Computed values

Calculations on tetragonal Li2GaBSe4 (I-4, tetragonal) with r²SCAN yield a formation energy per atom of -0.85 eV/atom. Calculations on rhombohedral mercury gallium selenide (HgGaSe2) (R-3m, rhombohedral) with PBEsol yield a formation energy per atom of -0.31 eV/atom. With LDA, we obtain for rhombohedral nickel platinum selenide (Ni2PtSe6) (R-3, rhombohedral) (remark: doubtful: it includes the strain energy of another functional's geometry) a formation energy per atom of -0.35 eV/atom. Calculations on cubic intermetallic TaIrTiAl (F-43m, cubic) with MACE-MPA-0 (machine-learned potential) (remark: not the ground state) yield a formation energy per atom of -0.48 eV/atom. With r²SCAN, we obtain for ZrTi7C2N2 (Imm2) a formation energy per atom of -1.10 eV/atom. With r²SCAN, we obtain for Sr4GeS5 (I4) a formation energy per atom of -2.00 eV/atom. With HSE06, we obtain for trigonal GaAl3N2As2 (P3m1, trigonal) a formation energy per atom of -0.41 eV/atom. With vdW-DF3-opt1, we obtain for triclinic Pt2Se2ClF3 (P1, triclinic) a formation energy per atom of -0.94 eV/atom. Calculations on rhombohedral cesium lanthanum indium iodide (CsLaIn2I6) (R3, rhombohedral) with PBEsol yield a formation energy per atom of -1.24 eV/atom. Calculations on orthorhombic calcium yttrium carbide (CaYC4) (Cmmm, orthorhombic) with RPA@r2SCAN (remark: doubtful: it includes the strain energy of another functional's geometry) yield a formation energy per atom of -0.27 eV/atom. Calculations on cubic intermetallic SrPd4In (F-43m, cubic) with rev-vdW-DF2 yield a formation energy per atom of -0.51 eV/atom. With PET-OMat-S (machine-learned potential), we obtain for tetragonal CuHg2BS4 (I-4, tetragonal) a formation energy per atom of -0.22 eV/atom. With vdW-DF-cx, we obtain for tetragonal intermetallic SrCaLa2Au (P4/mmm, tetragonal) (remark: doubtful: it includes the strain energy of another functional's geometry) a formation energy per atom of -0.10 eV/atom. With PBEsol, we obtain for Ti4SiGe3 (Cm) a formation energy per atom of -0.71 eV/atom. Calculations on orthorhombic intermetallic Zr3AgAu5Al3 (Imm2, orthorhombic) with PBEsol yield a formation energy per atom of -0.54 eV/atom. Calculations on tetragonal barium tantalum oxide (BaTa2O6) (P4/mmm, tetragonal) with PBEsol yield a formation energy per atom of -3.06 eV/atom. With r²SCAN, we obtain for La2In3GaAl4 (Amm2) a formation energy per atom of -0.38 eV/atom. With PBEsol, we obtain for trigonal sodium lithium rhodium hydride (Na2LiRhH6) (P-3m1, trigonal) a formation energy per atom of -0.40 eV/atom. With vdW-DF2, we obtain for orthorhombic GaAlB2P4 (Amm2, orthorhombic) a formation energy per atom of -0.27 eV/atom. Calculations on orthorhombic Hg2Cd2SeTe3 (Fmm2, orthorhombic) with PBEsol yield a formation energy per atom of -0.28 eV/atom. With r²SCAN, we obtain for Au3In (Pm-3m) a formation energy per atom of -0.12 eV/atom. With HSE06, we obtain for KNa2AuSe2 (Pnnm) a formation energy per atom of -0.97 eV/atom. Calculations on rhombohedral cesium potassium indium chloride (CsKIn2Cl6) (R3, rhombohedral) with MACE-MPA-0 (machine-learned potential) yield a formation energy per atom of -1.56 eV/atom. With r2SCAN+rVV10, we obtain for orthorhombic Cd5S2Se2Te (Imm2, orthorhombic) a formation energy per atom of -0.71 eV/atom.